Relaxed structures from a DFT study of Cr at the coincidence interface of Mo(110) with Si-terminated 3C-SiC(111)

They can include metastable forms and reference structures, such as a clean host or a free molecule. Learned potentials proposed many of the starting structures, and made any amorphous part.

A periodic cell (C40CrMo69Si40), relaxed in r2SCAN with the first 32 atoms held:
150
Lattice="-2.7286 7.7175 0 -10.9142 0 0 0.1092 -0.5503 23.1472" pbc="T T T"
Si -10.949 0.038 20.033
Si -5.492 0.038 20.033
Si -10.917 6.227 20.016
Si -5.46 6.227 20.016
Si -8.182 1.572 20.094
Si -2.725 1.572 20.094
Si -10.912 3.148 20.081
Si -5.455 3.148 20.081
Si -8.202 4.701 20.083
Si -2.745 4.701 20.083
C -7.278 0.025 20.551
C -1.821 0.025 20.551
C -10.006 4.699 20.576
C -4.549 4.699 20.576
C -12.711 6.24 20.667
C -7.254 6.24 20.667
C -10.028 1.592 20.796
C -4.571 1.592 20.796
C -7.26 3.145 20.77
C -1.803 3.145 20.77
Mo -10.318 -0.107 22.623
Mo -4.861 -0.107 22.623
Mo -8.581 2.448 22.64
Mo -3.124 2.448 22.64
Mo -12.339 5.031 22.587
Mo -6.882 5.031 22.587
Mo -7.63 -0.115 22.688
Mo -2.173 -0.115 22.688
Mo -11.343 2.441 22.689
Mo -5.886 2.441 22.689
Mo -9.587 5.02 22.696
Mo -4.13 5.02 22.696
Mo -9.612 1.716 1.725
Mo -6.874 1.732 1.689
Mo -4.154 1.716 1.725
Mo -1.418 1.731 1.69
Mo -10.554 4.281 1.678
Mo -7.821 4.301 1.717
Mo -5.097 4.282 1.678
Mo -2.364 4.301 1.718
Mo -11.463 6.852 1.722
Mo -8.702 6.87 1.729
Mo -6.005 6.853 1.721
Mo -3.246 6.87 1.73
Mo -10.548 0.438 3.938
Mo -5.09 0.44 3.938
Mo -11.453 3.009 3.938
Mo -8.718 3.012 3.925
Mo -5.997 3.011 3.938
Mo -3.263 3.013 3.929
Mo -12.35 5.578 3.939
Mo -6.893 5.578 3.94
Mo -7.815 0.433 3.957
Mo -2.36 0.434 3.959
Mo -9.629 5.593 3.952
Mo -4.175 5.594 3.956
Mo -9.651 1.736 6.158
Mo -6.913 1.741 6.156
Mo -4.2 1.739 6.162
Mo -1.457 1.731 6.157
Mo -10.523 4.291 6.152
Mo -7.81 4.302 6.174
Mo -5.079 4.302 6.164
Mo -2.362 4.292 6.169
Mo -11.462 6.88 6.156
Mo -8.718 6.867 6.16
Mo -6.018 6.871 6.171
Mo -3.269 6.867 6.165
Cr -6.856 5.519 8.343
Mo -10.622 0.418 8.428
Mo -5.173 0.424 8.407
Mo -7.915 0.498 8.391
Mo -2.489 0.47 8.396
Mo -11.411 2.992 8.413
Mo -8.723 3.039 8.418
Mo -3.289 3.02 8.416
Mo -5.971 3.054 8.411
Mo -12.295 5.494 8.39
Mo -9.55 5.638 8.399
Mo -4.162 5.648 8.416
Mo -7.368 6.213 10.469
Mo -7.08 -0.111 10.629
Mo -1.645 -0.069 10.649
Mo -9.947 1.61 10.62
Mo -4.483 1.6 10.607
Mo -7.332 3.128 10.626
Mo -1.877 3.168 10.622
Mo -10.168 4.602 10.6
Mo -4.735 4.592 10.597
Mo -12.901 6.275 10.626
Si -5.459 0.012 12.525
Si -8.205 1.561 12.517
Si -2.753 1.57 12.515
Si -10.963 3.115 12.518
Si -5.507 3.104 12.519
Si -8.232 4.683 12.491
Si -2.795 4.671 12.511
Si -10.961 6.205 12.51
Si -5.515 6.201 12.505
Si -10.935 0.039 12.562
C -7.292 0.025 13.138
C -1.847 0.029 13.145
C -10.025 1.58 13.137
C -4.57 1.568 13.128
C -7.31 3.118 13.133
C -1.853 3.122 13.135
C -10.039 4.659 13.128
C -4.593 4.654 13.136
C -12.764 6.204 13.157
C -7.301 6.2 13.169
Si -7.297 0.032 15.031
Si -1.845 0.033 15.036
Si -10.027 1.584 15.036
Si -4.572 1.579 15.03
Si -7.305 3.122 15.028
Si -1.848 3.123 15.03
Si -10.029 4.666 15.027
Si -4.577 4.664 15.031
Si -12.752 6.205 15.042
Si -7.296 6.205 15.049
C -9.109 0.043 15.632
C -3.653 0.043 15.637
C -6.387 1.579 15.637
C -0.931 1.58 15.639
C -9.116 3.127 15.642
C -3.66 3.124 15.64
C -11.839 4.658 15.634
C -6.384 4.656 15.639
C -9.109 6.207 15.64
C -3.652 6.207 15.638
Si -9.104 0.044 17.535
Si -3.648 0.045 17.538
Si -6.386 1.587 17.55
Si -11.836 4.666 17.538
Si -6.379 4.665 17.54
Si -9.11 6.209 17.546
Si -3.652 6.209 17.545
Si -0.93 1.587 17.551
Si -9.113 3.134 17.556
Si -3.656 3.132 17.554
C -10.908 0.046 18.14
C -5.452 0.046 18.141
C -10.929 6.213 18.112
C -5.472 6.213 18.112
C -8.206 1.599 18.171
C -2.749 1.599 18.172
C -10.929 3.118 18.168
C -5.472 3.117 18.169
C -8.179 4.668 18.161
C -2.721 4.668 18.159

A periodic cell (C40CrMo69Si40, net moment 0.3 μB), relaxed in r2SCAN with the first 32 atoms held:
150
Lattice="-2.7286 7.7175 0 -10.9142 0 0 0.1092 -0.5503 23.1472" pbc="T T T"
Si -10.949 0.038 20.033
Si -5.492 0.038 20.033
Si -10.917 6.227 20.016
Si -5.46 6.227 20.016
Si -8.182 1.572 20.094
Si -2.725 1.572 20.094
Si -10.912 3.148 20.081
Si -5.455 3.148 20.081
Si -8.202 4.701 20.083
Si -2.745 4.701 20.083
C -7.278 0.025 20.551
C -1.821 0.025 20.551
C -10.006 4.699 20.576
C -4.549 4.699 20.576
C -12.711 6.24 20.667
C -7.254 6.24 20.667
C -10.028 1.592 20.796
C -4.571 1.592 20.796
C -7.26 3.145 20.77
C -1.803 3.145 20.77
Mo -10.318 -0.107 22.623
Mo -4.861 -0.107 22.623
Mo -8.581 2.448 22.64
Mo -3.124 2.448 22.64
Mo -12.339 5.031 22.587
Mo -6.882 5.031 22.587
Mo -7.63 -0.115 22.688
Mo -2.173 -0.115 22.688
Mo -11.343 2.441 22.689
Mo -5.886 2.441 22.689
Mo -9.587 5.02 22.696
Mo -4.13 5.02 22.696
Mo -9.609 1.711 1.726
Mo -6.873 1.727 1.689
Mo -4.153 1.712 1.726
Mo -1.416 1.727 1.689
Mo -10.553 4.278 1.678
Mo -7.819 4.297 1.718
Mo -5.095 4.278 1.678
Mo -2.363 4.297 1.718
Mo -11.461 6.849 1.722
Mo -6.004 6.849 1.722
Mo -8.701 6.866 1.73
Mo -3.244 6.866 1.73
Mo -10.547 0.431 3.939
Mo -5.09 0.432 3.941
Mo -11.451 3.002 3.937
Mo -8.713 3.002 3.926
Mo -5.992 3.002 3.94
Mo -3.26 3.004 3.927
Mo -12.347 5.57 3.939
Mo -6.888 5.57 3.94
Mo -7.811 0.425 3.958
Mo -2.358 0.427 3.96
Mo -9.625 5.584 3.953
Mo -4.171 5.585 3.954
Mo -9.649 1.722 6.155
Mo -6.9 1.736 6.172
Mo -4.203 1.732 6.171
Mo -1.457 1.723 6.16
Mo -10.517 4.278 6.153
Mo -7.803 4.274 6.167
Mo -5.066 4.274 6.165
Mo -2.359 4.278 6.168
Mo -11.457 6.871 6.154
Mo -8.714 6.859 6.165
Mo -6.008 6.867 6.161
Mo -3.261 6.857 6.161
Mo -10.613 0.41 8.425
Mo -5.183 0.439 8.433
Mo -7.904 0.497 8.385
Mo -2.478 0.468 8.39
Mo -11.411 2.983 8.409
Mo -8.715 3.011 8.407
Cr -5.951 2.988 8.387
Mo -3.32 3.005 8.421
Mo -6.816 5.435 8.394
Mo -12.287 5.484 8.39
Mo -9.561 5.631 8.41
Mo -4.12 5.622 8.409
Mo -7.116 -0.101 10.639
Mo -1.651 -0.069 10.639
Mo -9.936 1.624 10.618
Mo -4.503 1.64 10.601
Mo -7.289 3.173 10.55
Mo -1.885 3.181 10.617
Mo -10.183 4.605 10.601
Mo -4.743 4.602 10.594
Mo -12.911 6.276 10.63
Mo -7.422 6.291 10.615
Si -5.486 0.05 12.55
Si -8.211 1.584 12.503
Si -2.764 1.582 12.511
Si -10.975 3.123 12.517
Si -5.518 3.124 12.516
Si -8.247 4.675 12.488
Si -2.802 4.681 12.51
Si -10.971 6.215 12.514
Si -5.509 6.22 12.51
Si -10.941 0.053 12.556
C -7.311 0.043 13.145
C -1.853 0.046 13.147
C -10.032 1.593 13.133
C -4.58 1.592 13.134
C -7.317 3.131 13.13
C -1.864 3.132 13.135
C -10.05 4.666 13.13
C -4.6 4.669 13.136
C -7.313 6.214 13.148
C -12.772 6.215 13.157
Si -7.307 0.043 15.035
Si -1.85 0.044 15.037
Si -10.032 1.592 15.032
Si -4.577 1.592 15.034
Si -7.31 3.131 15.029
Si -1.854 3.131 15.031
Si -10.035 4.673 15.027
Si -4.581 4.674 15.031
Si -12.759 6.214 15.041
Si -7.302 6.213 15.036
C -9.116 0.051 15.633
C -3.66 0.05 15.632
C -6.393 1.588 15.639
C -0.935 1.589 15.639
C -9.12 3.134 15.641
C -3.664 3.134 15.642
C -11.845 4.666 15.633
C -6.39 4.666 15.634
C -9.114 6.215 15.635
C -3.657 6.215 15.638
Si -9.108 0.049 17.536
Si -3.652 0.049 17.535
Si -11.839 4.671 17.538
Si -6.383 4.671 17.538
Si -9.112 6.214 17.543
Si -3.655 6.214 17.545
Si -6.39 1.592 17.551
Si -0.932 1.592 17.551
Si -9.116 3.138 17.555
Si -3.659 3.138 17.556
C -10.911 0.05 18.14
C -5.454 0.05 18.14
C -10.931 6.217 18.111
C -5.474 6.217 18.111
C -8.209 1.603 18.171
C -2.752 1.603 18.171
C -10.932 3.122 18.168
C -5.475 3.122 18.168
C -8.181 4.673 18.16
C -2.724 4.672 18.16

A periodic cell (C40CrMo69Si40), relaxed in r2SCAN with the first 32 atoms held:
150
Lattice="-2.7286 7.7175 0 -10.9142 0 0 0.1092 -0.5503 23.1472" pbc="T T T"
Si -10.949 0.038 20.033
Si -5.492 0.038 20.033
Si -10.917 6.227 20.016
Si -5.46 6.227 20.016
Si -8.182 1.572 20.094
Si -2.725 1.572 20.094
Si -10.912 3.148 20.081
Si -5.455 3.148 20.081
Si -8.202 4.701 20.083
Si -2.745 4.701 20.083
C -7.278 0.025 20.551
C -1.821 0.025 20.551
C -10.006 4.699 20.576
C -4.549 4.699 20.576
C -12.711 6.24 20.667
C -7.254 6.24 20.667
C -10.028 1.592 20.796
C -4.571 1.592 20.796
C -7.26 3.145 20.77
C -1.803 3.145 20.77
Mo -10.318 -0.107 22.623
Mo -4.861 -0.107 22.623
Mo -8.581 2.448 22.64
Mo -3.124 2.448 22.64
Mo -12.339 5.031 22.587
Mo -6.882 5.031 22.587
Mo -7.63 -0.115 22.688
Mo -2.173 -0.115 22.688
Mo -11.343 2.441 22.689
Mo -5.886 2.441 22.689
Mo -9.587 5.02 22.696
Mo -4.13 5.02 22.696
Mo -9.604 1.715 1.726
Mo -6.867 1.73 1.689
Mo -4.147 1.715 1.726
Mo -1.411 1.73 1.688
Mo -10.547 4.28 1.678
Mo -7.813 4.3 1.718
Mo -5.09 4.28 1.678
Mo -2.357 4.3 1.718
Mo -11.455 6.851 1.722
Mo -8.694 6.868 1.73
Mo -5.997 6.851 1.723
Mo -3.239 6.868 1.73
Mo -10.536 0.437 3.939
Mo -5.075 0.436 3.939
Mo -11.441 3.009 3.938
Mo -8.702 3.008 3.925
Mo -5.979 3.007 3.939
Mo -3.247 3.009 3.927
Mo -12.336 5.577 3.938
Mo -6.875 5.574 3.943
Mo -7.8 0.431 3.957
Mo -2.345 0.431 3.957
Mo -9.613 5.59 3.953
Mo -4.157 5.589 3.956
Mo -10.501 4.29 6.149
Mo -9.634 1.734 6.157
Mo -6.885 1.732 6.158
Mo -4.17 1.74 6.168
Mo -1.444 1.739 6.158
Mo -7.788 4.287 6.169
Mo -5.034 4.283 6.166
Mo -2.348 4.276 6.182
Mo -11.446 6.873 6.153
Mo -8.698 6.867 6.161
Mo -5.979 6.879 6.162
Mo -3.248 6.867 6.166
Mo -10.607 0.42 8.426
Mo -5.129 0.423 8.423
Mo -7.895 0.489 8.38
Mo -2.453 0.56 8.394
Mo -11.413 2.997 8.396
Mo -8.714 3.017 8.412
Mo -5.882 3.001 8.418
Cr -3.257 3.021 8.397
Mo -12.282 5.484 8.384
Mo -6.797 5.505 8.396
Mo -9.553 5.634 8.412
Mo -4.077 5.618 8.418
Mo -1.944 3.147 10.539
Mo -7.118 -0.083 10.632
Mo -1.686 -0.093 10.633
Mo -9.96 1.625 10.615
Mo -4.486 1.626 10.604
Mo -7.336 3.173 10.614
Mo -10.215 4.604 10.598
Mo -4.732 4.599 10.586
Mo -12.918 6.28 10.63
Mo -7.471 6.262 10.637
Si -8.232 1.578 12.512
Si -2.775 1.576 12.511
Si -11.003 3.119 12.506
Si -5.529 3.12 12.516
Si -8.275 4.673 12.508
Si -2.811 4.673 12.497
Si -10.981 6.216 12.509
Si -5.527 6.209 12.513
Si -10.961 0.048 12.552
Si -5.5 0.049 12.557
C -7.325 0.042 13.149
C -1.869 0.038 13.146
C -10.054 1.59 13.131
C -4.591 1.589 13.136
C -7.333 3.127 13.134
C -1.881 3.126 13.132
C -10.075 4.661 13.132
C -4.61 4.662 13.135
C -12.785 6.211 13.149
C -7.329 6.21 13.155
Si -7.318 0.04 15.038
Si -1.861 0.04 15.037
Si -10.046 1.59 15.031
Si -4.587 1.589 15.035
Si -7.321 3.128 15.03
Si -1.866 3.128 15.031
Si -10.05 4.67 15.028
Si -4.59 4.67 15.03
Si -12.77 6.211 15.036
Si -7.313 6.21 15.04
C -9.128 0.049 15.632
C -3.67 0.048 15.634
C -6.403 1.586 15.641
C -0.946 1.586 15.639
C -9.132 3.131 15.641
C -3.674 3.131 15.644
C -11.857 4.664 15.633
C -6.398 4.663 15.635
C -9.125 6.211 15.636
C -3.666 6.213 15.636
Si -9.115 0.047 17.535
Si -3.657 0.047 17.537
Si -11.846 4.67 17.538
Si -6.389 4.67 17.539
Si -9.119 6.211 17.544
Si -3.661 6.212 17.544
Si -6.396 1.59 17.552
Si -0.939 1.591 17.551
Si -9.122 3.136 17.555
Si -3.665 3.136 17.557
C -10.917 0.049 18.14
C -5.459 0.049 18.14
C -10.937 6.216 18.111
C -5.479 6.216 18.111
C -8.214 1.602 18.171
C -2.757 1.602 18.171
C -10.937 3.121 18.167
C -5.48 3.121 18.169
C -8.186 4.671 18.16
C -2.729 4.671 18.16

A periodic cell (C40CrMo69Si40), relaxed in r2SCAN with the first 32 atoms held:
150
Lattice="-2.7286 7.7175 0 -10.9142 0 0 0.1092 -0.5503 23.1472" pbc="T T T"
Si -10.949 0.038 20.033
Si -5.492 0.038 20.033
Si -10.917 6.227 20.016
Si -5.46 6.227 20.016
Si -8.182 1.572 20.094
Si -2.725 1.572 20.094
Si -10.912 3.148 20.081
Si -5.455 3.148 20.081
Si -8.202 4.701 20.083
Si -2.745 4.701 20.083
C -7.278 0.025 20.551
C -1.821 0.025 20.551
C -10.006 4.699 20.576
C -4.549 4.699 20.576
C -12.711 6.24 20.667
C -7.254 6.24 20.667
C -10.028 1.592 20.796
C -4.571 1.592 20.796
C -7.26 3.145 20.77
C -1.803 3.145 20.77
Mo -10.318 -0.107 22.623
Mo -4.861 -0.107 22.623
Mo -8.581 2.448 22.64
Mo -3.124 2.448 22.64
Mo -12.339 5.031 22.587
Mo -6.882 5.031 22.587
Mo -7.63 -0.115 22.688
Mo -2.173 -0.115 22.688
Mo -11.343 2.441 22.689
Mo -5.886 2.441 22.689
Mo -9.587 5.02 22.696
Mo -4.13 5.02 22.696
Mo -9.613 1.704 1.726
Mo -6.875 1.72 1.689
Mo -4.155 1.704 1.726
Mo -1.418 1.72 1.689
Mo -10.555 4.271 1.678
Mo -7.821 4.289 1.718
Mo -5.097 4.271 1.677
Mo -2.364 4.288 1.718
Mo -11.464 6.84 1.721
Mo -6.006 6.84 1.72
Mo -8.703 6.857 1.73
Mo -3.246 6.858 1.73
Mo -10.551 0.414 3.937
Mo -5.092 0.413 3.939
Mo -11.456 2.987 3.942
Mo -8.721 2.988 3.925
Mo -5.997 2.985 3.937
Mo -3.263 2.99 3.926
Mo -12.352 5.555 3.939
Mo -6.893 5.553 3.94
Mo -7.816 0.41 3.955
Mo -2.358 0.409 3.956
Mo -9.632 5.569 3.953
Mo -4.174 5.569 3.953
Mo -9.658 1.697 6.161
Mo -6.916 1.701 6.153
Mo -4.195 1.701 6.159
Mo -1.46 1.697 6.154
Mo -10.529 4.257 6.16
Mo -7.817 4.257 6.169
Mo -5.059 4.264 6.17
Mo -2.373 4.261 6.176
Mo -11.472 6.842 6.154
Mo -8.721 6.834 6.16
Mo -6.001 6.84 6.155
Mo -3.273 6.823 6.172
Mo -10.651 0.352 8.421
Mo -7.94 0.429 8.38
Mo -5.164 0.388 8.424
Mo -2.461 0.401 8.369
Mo -11.419 2.946 8.415
Mo -8.734 2.976 8.424
Mo -5.953 2.955 8.405
Mo -3.283 2.989 8.42
Mo -12.342 5.443 8.396
Mo -6.797 5.457 8.395
Mo -9.58 5.604 8.408
Cr -4.143 5.582 8.386
Mo -4.691 4.679 10.501
Mo -7.103 -0.054 10.628
Mo -1.651 -0.087 10.616
Mo -9.949 1.638 10.616
Mo -4.498 1.647 10.616
Mo -7.33 3.234 10.624
Mo -1.889 3.22 10.628
Mo -10.198 4.625 10.601
Mo -12.874 6.295 10.617
Mo -7.44 6.28 10.626
Si -10.943 0.068 12.548
Si -8.212 1.606 12.506
Si -2.759 1.598 12.51
Si -10.976 3.144 12.521
Si -5.503 3.164 12.499
Si -8.258 4.703 12.515
Si -2.8 4.707 12.509
Si -10.966 6.24 12.514
Si -5.504 6.228 12.505
Si -5.482 0.073 12.551
C -7.306 0.067 13.145
C -1.852 0.06 13.144
C -10.034 1.611 13.13
C -4.577 1.618 13.128
C -7.311 3.156 13.13
C -1.863 3.151 13.135
C -10.056 4.688 13.141
C -4.592 4.692 13.146
C -12.77 6.239 13.16
C -7.31 6.237 13.152
Si -7.304 0.059 15.037
Si -1.848 0.056 15.036
Si -10.031 1.605 15.031
Si -4.575 1.608 15.03
Si -7.306 3.146 15.026
Si -1.853 3.144 15.03
Si -10.037 4.688 15.034
Si -4.578 4.689 15.038
Si -12.757 6.229 15.043
Si -7.299 6.229 15.039
C -9.114 0.065 15.634
C -3.658 0.066 15.632
C -6.39 1.602 15.639
C -0.934 1.601 15.638
C -9.118 3.146 15.64
C -3.662 3.147 15.645
C -11.846 4.679 15.637
C -6.388 4.68 15.636
C -9.112 6.229 15.637
C -3.655 6.23 15.642
Si -9.107 0.057 17.537
Si -3.65 0.057 17.535
Si -11.839 4.679 17.54
Si -6.383 4.679 17.539
Si -9.111 6.222 17.544
Si -3.654 6.222 17.546
Si -6.388 1.6 17.55
Si -0.931 1.6 17.55
Si -9.115 3.145 17.555
Si -3.658 3.145 17.557
C -10.91 0.058 18.141
C -5.453 0.058 18.14
C -10.93 6.224 18.111
C -5.474 6.225 18.112
C -8.207 1.61 18.172
C -2.751 1.61 18.172
C -10.931 3.129 18.168
C -5.474 3.129 18.168
C -8.181 4.679 18.16
C -2.724 4.679 18.161

A periodic cell (C40CrMo69Si40, net moment 2.5 μB), relaxed in r2SCAN with the first 32 atoms held:
150
Lattice="-2.7286 7.7175 0 -10.9142 0 0 0.1092 -0.5503 23.1472" pbc="T T T"
Si -10.949 0.038 20.033
Si -5.492 0.038 20.033
Si -10.917 6.227 20.016
Si -5.46 6.227 20.016
Si -8.182 1.572 20.094
Si -2.725 1.572 20.094
Si -10.912 3.148 20.081
Si -5.455 3.148 20.081
Si -8.202 4.701 20.083
Si -2.745 4.701 20.083
C -7.278 0.025 20.551
C -1.821 0.025 20.551
C -10.006 4.699 20.576
C -4.549 4.699 20.576
C -12.711 6.24 20.667
C -7.254 6.24 20.667
C -10.028 1.592 20.796
C -4.571 1.592 20.796
C -7.26 3.145 20.77
C -1.803 3.145 20.77
Mo -10.318 -0.107 22.623
Mo -4.861 -0.107 22.623
Mo -8.581 2.448 22.64
Mo -3.124 2.448 22.64
Mo -12.339 5.031 22.587
Mo -6.882 5.031 22.587
Mo -7.63 -0.115 22.688
Mo -2.173 -0.115 22.688
Mo -11.343 2.441 22.689
Mo -5.886 2.441 22.689
Mo -9.587 5.02 22.696
Mo -4.13 5.02 22.696
Mo -9.603 1.708 1.724
Mo -6.866 1.724 1.687
Mo -4.144 1.709 1.722
Mo -1.408 1.724 1.687
Mo -10.544 4.274 1.677
Mo -7.812 4.293 1.716
Mo -5.089 4.273 1.676
Mo -2.353 4.295 1.717
Mo -11.453 6.845 1.72
Mo -5.996 6.845 1.719
Mo -8.693 6.862 1.728
Mo -3.237 6.862 1.728
Mo -10.527 0.424 3.937
Mo -5.074 0.425 3.935
Mo -11.433 2.995 3.934
Mo -8.7 2.996 3.924
Mo -5.974 2.996 3.934
Mo -3.244 2.997 3.922
Mo -12.331 5.561 3.936
Mo -6.874 5.562 3.932
Mo -4.153 5.58 3.948
Mo -7.795 0.418 3.953
Mo -2.34 0.421 3.954
Mo -9.614 5.578 3.951
Mo -5.977 6.858 6.145
Mo -9.625 1.715 6.158
Mo -6.891 1.709 6.16
Mo -4.176 1.718 6.159
Mo -1.425 1.715 6.152
Mo -10.496 4.275 6.157
Mo -7.785 4.269 6.162
Mo -5.043 4.273 6.15
Mo -2.331 4.273 6.16
Mo -8.683 6.843 6.156
Mo -11.432 6.867 6.162
Mo -3.236 6.85 6.16
Mo -10.572 0.4 8.431
Mo -5.114 0.388 8.41
Mo -7.852 0.462 8.36
Mo -2.431 0.467 8.368
Mo -11.39 2.972 8.42
Mo -8.709 2.986 8.426
Mo -5.922 2.98 8.425
Mo -3.249 3.005 8.42
Mo -12.262 5.48 8.402
Mo -6.8 5.48 8.404
Mo -9.531 5.607 8.408
Mo -4.087 5.622 8.412
Mo -1.642 -0.072 10.628
Mo -9.979 1.644 10.628
Mo -4.508 1.637 10.626
Mo -7.347 3.196 10.632
Mo -1.893 3.183 10.628
Mo -10.207 4.64 10.614
Mo -4.743 4.626 10.612
Mo -12.921 6.27 10.636
Mo -7.483 6.3 10.644
Cr -7.246 -0.051 10.686
Si -5.519 0.064 12.538
Si -8.246 1.591 12.518
Si -2.784 1.589 12.517
Si -11 3.136 12.53
Si -5.545 3.129 12.52
Si -8.285 4.697 12.515
Si -2.825 4.689 12.521
Si -11.002 6.223 12.526
Si -5.539 6.233 12.506
Si -10.962 0.061 12.563
C -7.338 0.054 13.143
C -1.876 0.054 13.149
C -10.061 1.606 13.145
C -4.605 1.6 13.138
C -7.348 3.145 13.138
C -1.889 3.14 13.144
C -10.082 4.68 13.148
C -4.627 4.679 13.136
C -7.342 6.233 13.149
C -12.8 6.224 13.169
Si -7.322 0.049 15.037
Si -1.866 0.049 15.041
Si -10.05 1.598 15.041
Si -4.594 1.598 15.034
Si -7.328 3.138 15.032
Si -1.871 3.137 15.037
Si -10.054 4.68 15.039
Si -4.6 4.681 15.032
Si -7.319 6.223 15.037
Si -12.777 6.22 15.05
C -9.131 0.057 15.638
C -3.675 0.057 15.634
C -6.408 1.595 15.641
C -0.951 1.594 15.645
C -9.136 3.14 15.648
C -3.681 3.141 15.645
C -11.862 4.671 15.641
C -6.406 4.674 15.635
C -9.128 6.222 15.64
C -3.674 6.221 15.643
Si -9.116 0.052 17.539
Si -3.661 0.052 17.537
Si -11.849 4.674 17.543
Si -6.393 4.676 17.539
Si -9.121 6.218 17.546
Si -3.666 6.217 17.548
Si -6.399 1.596 17.552
Si -0.942 1.595 17.554
Si -9.125 3.141 17.559
Si -3.669 3.142 17.557
C -10.919 0.053 18.142
C -5.462 0.054 18.141
C -10.939 6.22 18.113
C -5.483 6.221 18.113
C -8.216 1.606 18.174
C -2.76 1.606 18.173
C -10.94 3.125 18.171
C -5.484 3.126 18.169
C -8.189 4.676 18.162
C -2.733 4.675 18.162

A periodic cell (C40CrMo69Si40, net moment 2.4 μB), relaxed in r2SCAN with the first 32 atoms held:
150
Lattice="-2.7286 7.7175 0 -10.9142 0 0 0.1092 -0.5503 23.1472" pbc="T T T"
Si -10.949 0.038 20.033
Si -5.492 0.038 20.033
Si -10.917 6.227 20.016
Si -5.46 6.227 20.016
Si -8.182 1.572 20.094
Si -2.725 1.572 20.094
Si -10.912 3.148 20.081
Si -5.455 3.148 20.081
Si -8.202 4.701 20.083
Si -2.745 4.701 20.083
C -7.278 0.025 20.551
C -1.821 0.025 20.551
C -10.006 4.699 20.576
C -4.549 4.699 20.576
C -12.711 6.24 20.667
C -7.254 6.24 20.667
C -10.028 1.592 20.796
C -4.571 1.592 20.796
C -7.26 3.145 20.77
C -1.803 3.145 20.77
Mo -10.318 -0.107 22.623
Mo -4.861 -0.107 22.623
Mo -8.581 2.448 22.64
Mo -3.124 2.448 22.64
Mo -12.339 5.031 22.587
Mo -6.882 5.031 22.587
Mo -7.63 -0.115 22.688
Mo -2.173 -0.115 22.688
Mo -11.343 2.441 22.689
Mo -5.886 2.441 22.689
Mo -9.587 5.02 22.696
Mo -4.13 5.02 22.696
Mo -9.608 1.712 1.722
Mo -6.871 1.729 1.686
Mo -4.151 1.713 1.723
Mo -1.415 1.729 1.686
Mo -10.55 4.279 1.676
Mo -7.816 4.298 1.714
Mo -5.093 4.279 1.676
Mo -2.359 4.297 1.716
Mo -11.459 6.848 1.716
Mo -8.699 6.867 1.729
Mo -6.001 6.85 1.716
Mo -3.242 6.867 1.73
Mo -10.541 0.432 3.93
Mo -5.081 0.434 3.929
Mo -11.443 3.002 3.936
Mo -8.709 3.006 3.922
Mo -5.988 3.005 3.934
Mo -3.254 3.009 3.923
Mo -12.341 5.573 3.936
Mo -9.622 5.588 3.945
Mo -6.881 5.57 3.937
Mo -4.164 5.59 3.947
Mo -7.81 0.431 3.953
Mo -2.35 0.43 3.953
Mo -11.45 6.871 6.146
Mo -8.711 6.863 6.15
Mo -5.994 6.874 6.147
Mo -9.637 1.736 6.167
Mo -6.894 1.728 6.151
Mo -4.186 1.731 6.157
Mo -1.442 1.73 6.152
Mo -10.51 4.285 6.15
Mo -7.81 4.287 6.16
Mo -5.057 4.278 6.16
Mo -2.346 4.283 6.163
Mo -3.253 6.864 6.16
Mo -10.608 0.407 8.436
Mo -5.16 0.429 8.427
Mo -7.907 0.472 8.364
Mo -2.441 0.495 8.384
Mo -11.387 2.999 8.411
Mo -8.712 3.008 8.41
Mo -5.973 3.014 8.401
Mo -3.286 3.018 8.416
Mo -12.278 5.494 8.392
Mo -6.815 5.525 8.368
Mo -9.545 5.622 8.41
Mo -4.102 5.641 8.422
Mo -7.142 -0.094 10.628
Mo -1.658 -0.063 10.642
Mo -9.932 1.611 10.624
Mo -4.497 1.631 10.623
Mo -1.873 3.156 10.619
Mo -10.173 4.587 10.615
Mo -4.738 4.598 10.609
Mo -12.924 6.251 10.64
Mo -7.458 6.29 10.624
Cr -7.325 3.138 10.727
Si -8.229 1.564 12.522
Si -2.766 1.575 12.522
Si -10.977 3.114 12.526
Si -5.514 3.122 12.535
Si -8.263 4.691 12.508
Si -2.807 4.671 12.515
Si -10.977 6.211 12.517
Si -5.52 6.213 12.51
Si -10.951 0.044 12.559
Si -5.501 0.052 12.551
C -10.043 1.582 13.145
C -4.585 1.587 13.143
C -7.33 3.127 13.119
C -1.867 3.124 13.141
C -10.061 4.663 13.139
C -4.604 4.667 13.144
C -7.319 0.034 13.158
C -1.862 0.036 13.153
C -12.778 6.207 13.159
C -7.322 6.219 13.157
Si -7.312 0.038 15.044
Si -1.855 0.039 15.042
Si -10.039 1.587 15.041
Si -4.582 1.588 15.04
Si -7.317 3.129 15.026
Si -1.858 3.127 15.036
Si -10.042 4.67 15.034
Si -4.586 4.672 15.036
Si -12.764 6.21 15.044
Si -7.307 6.214 15.042
C -9.122 0.047 15.639
C -3.664 0.048 15.639
C -6.399 1.586 15.641
C -0.941 1.585 15.645
C -9.126 3.131 15.644
C -3.669 3.131 15.646
C -11.85 4.663 15.639
C -6.395 4.664 15.635
C -9.118 6.211 15.641
C -3.661 6.212 15.642
Si -9.111 0.046 17.539
Si -3.654 0.047 17.539
Si -11.842 4.669 17.541
Si -6.387 4.669 17.539
Si -9.115 6.211 17.547
Si -3.658 6.212 17.547
Si -6.394 1.591 17.552
Si -0.936 1.59 17.554
Si -9.119 3.136 17.557
Si -3.662 3.136 17.558
C -10.914 0.049 18.142
C -5.457 0.049 18.141
C -10.934 6.215 18.113
C -5.477 6.215 18.112
C -8.212 1.601 18.173
C -2.755 1.602 18.173
C -10.934 3.12 18.169
C -5.478 3.121 18.169
C -8.184 4.67 18.162
C -2.727 4.671 18.162
